When a Zn atom (bonded to 4 O; 3.90 Å from the defect) at an O vacancy with two H 4.3 Å away (charge 0; as two H on metals; the missing O was bonded to 4 In; the metals nearest to the vacant site are In at 2.2 Å, In at 2.7 Å, In at 2.7 Å, In at 2.9 Å and Zn at 3.0 Å) in indium zinc oxide (amorphous, 1 In per 2 Zn) is calculated with LAK on r2SCAN geometries (remark: such values missed their lab check; a learned potential made the glass; includes a lasting rearrangement of the glass), the QCC C_Q for Zn-67 is 12.2 MHz.
We ran LAK on r2SCAN geometries on a Zn atom (bonded to 4 O; 2.72 Å from the defect) at an O vacancy holding one H (charge +1; as H on metal; the missing O was bonded to 1 In and 3 Zn; nearest metals Zn at 2.0 Å, Zn at 2.2 Å, In at 2.6 Å, Zn at 2.7 Å and Zn at 3.2 Å) in amorphous In-Zn oxide (In:Zn = 1:5) (remark: such values missed their lab check; a learned potential made the glass) and found that its QCC C_Q for Zn-67 is 37.4 MHz.
When a Zn atom (bonded to 4 O; to 5 O without the defect; 2.26 Å from the defect) at an O vacancy holding two H (charge +2; as one H on metal and a hydroxyl; the missing O was bonded to 1 Ga and 3 Zn; nearest metals Ga at 1.7 Å, Zn at 2.3 Å, Zn at 2.8 Å, Zn at 3.0 Å and Zn at 3.4 Å) in amorphous Ga-Zn oxide (Ga:Zn = 1:2) is calculated with HSE06 on r2SCAN geometries (remark: such values missed their lab check; a learned potential made the glass), the QCC C_Q for Zn-67 is -29.3 MHz.
When a Zn atom (bonded to 3 O and 1 H; to 4 O without the defect; 1.74 Å from the defect) at an O vacancy holding one H (charge -1; as H on metal; the missing O was bonded to 1 Ga and 3 Zn; nearest metals Ga at 1.6 Å, Zn at 1.7 Å, Zn at 2.1 Å, Zn at 2.2 Å and Zn at 3.0 Å) in gallium zinc oxide (amorphous, 1 Ga per 5 Zn) is calculated with HSE06 on r2SCAN geometries (remark: such values missed their lab check; a learned potential made the glass; it may ionize in a larger cell; metals trap two of the electrons, and in HSE06 such forms are almost never as stable as charge +1), the QCC C_Q for Zn-67 is 32.5 MHz.
When a Zn atom (bonded to 4 O; 3.58 Å from the defect) at an O vacancy holding one H (charge +1; as H on metal; the missing O was bonded to 2 In and 2 Zn; nearest metals Zn at 1.8 Å, In at 2.0 Å, In at 2.5 Å, Zn at 2.7 Å and In at 3.5 Å) in amorphous In-Ga-Zn oxide (In:Ga:Zn = 2:1:3) is calculated with HSE06 on r2SCAN geometries (remark: such values missed their lab check; a learned potential made the glass), the QCC C_Q for Zn-67 is 21.0 MHz.
When a Zn atom (bonded to 4 O; to 5 O without the defect; 2.30 Å from the defect) at an O vacancy holding one H (charge +1; as H on metal; the missing O was bonded to 1 Ga and 2 Zn; nearest metals Zn at 2.0 Å, Ga at 2.1 Å, Zn at 2.3 Å, Ga at 2.9 Å and Ga at 3.2 Å) in amorphous Ga-Zn oxide (Ga:Zn = 1:1) is calculated with HSE06 on r2SCAN geometries (remark: such values missed their lab check; a learned potential made the glass), the QCC C_Q for Zn-67 is 15.0 MHz.
We ran LAK on r2SCAN geometries on a Zn atom (bonded to 4 O; 3.81 Å from the defect) at an O vacancy (charge +2; the missing O was bonded to 1 In and 3 Zn; nearest metals Zn at 2.4 Å, In at 2.4 Å, Zn at 2.5 Å, Zn at 2.7 Å and Zn at 2.9 Å) in indium zinc oxide (amorphous, 1 In per 3 Zn) (remark: such values missed their lab check; a learned potential made the glass; the sign means little, as η is near 1) and found that its QCC C_Q for Zn-67 is -15.5 MHz.
We ran HSE06 on r2SCAN geometries on a Zn atom (bonded to 4 O; 2.98 Å from the defect) (the lower in coupling of 2 such) at interstitial H (charge -1; as H on metal; nearest metals In at 1.8 Å, Zn at 1.9 Å, Zn at 2.5 Å, Zn at 3.0 Å and Zn at 3.0 Å) in amorphous multicomponent oxide with In, Ga and Zn cations in a mole ratio of 1:3:6 (remark: such values missed their lab check; a learned potential made the glass; usually not the lowest form at this charge) and found that its QCC C_Q for Zn-67 is -19.2 MHz.